DFT results

vapor-phase conversion of TaBr₅ to Ta((CH₃)₃CNH)Br₄ by protonolysis with (CH₃)₃CNH₂ (byproduct HBr)
functional: ωB97X-D3(BJ)
Ta-Br distance (reacting bond in the first reactant): 2.46 Å
Ta-Br Mayer bond order (reacting bond in the first reactant): 1.15
Hirshfeld charge on the Ta in the first reactant: 0.48 e
H-N distance (reacting bond in the second reactant): 1.02 Å
H-N Mayer bond order (reacting bond in the second reactant): 0.99